Calculated properties

1. indium chromium oxide In3CrO6 in R-3, temperature: 300: Boltzmann equation in PET-OMat, on a structure that the potential relaxed and DFT didn't (remark: without scattering by spins) mean lattice thermal conductivity at 300 K by the Boltzmann equation in a learned potential 11.08 W/(m K), lattice thermal conductivity in its best direction at 300 K by the Boltzmann equation in a learned potential 11.86 W/(m K), lattice thermal conductivity in its worst direction at 300 K by the Boltzmann equation in a learned potential 9.53 W/(m K), ratio of the best direction's lattice thermal conductivity to the worst's at 300 K by the Boltzmann equation in a learned potential 1.24, mean lattice thermal conductivity with one isotope of each element at 300 K by the Boltzmann equation in a learned potential 11.09 W/(m K), lattice thermal conductivity along a at 300 K by the Boltzmann equation in a learned potential 11.86 W/(m K)
2. vanadium manganese germanide VMn2Ge3 in Cmmm: r2SCAN energy of formation -0.14 eV/atom
3. BaCd2O3 in Immm, (010) surface: r2SCAN surface energy 0.72 J/m2
4. TiWB2 in Amm2: r2SCAN phonon-limited resistivity at 300 K 12.5 μΩ cm
5. ordered Mg0.5Zn0.5S (210) in Pna21: r2SCAN+rVV10 surface energy 0.67 J/m2
6. bismuth manganese gallium oxide BiMnGaO5 in Pbam, (201) surface plane: r2SCAN+U surface energy 0.93 J/m2
7. cadmium zinc selenide Cd2ZnSe3 in Imm2: HSEsol static permittivity 9.3
8. Na6CdGe2 in C2/m: r2SCAN energy of formation -0.15 eV/atom
9. intermetallic Zr4Co2In5 in P2/m: r2SCAN+rVV10 width of the hyperbolic range of photon energy 0.00 eV, chroma C* 1, lightness L* 77.6, redness a* 0.00, yellowness b* 1, least plasma energy over polarisations 1.42 eV
10. yttrium tantalum oxide YTa3O9 in P21/m: r2SCAN density 8.01 g/cm³, energy above competing phases 1 meV/atom, cohesive energy 7.43 eV/atom
11. gallium vanadium oxide GaVO4 in C2/m, (010) surface plane: r2SCAN+U surface energy 0.57 J/m2
12. spinel CdAl2S4 (100) in Fd-3m: r2SCAN surface energy 0.66 J/m2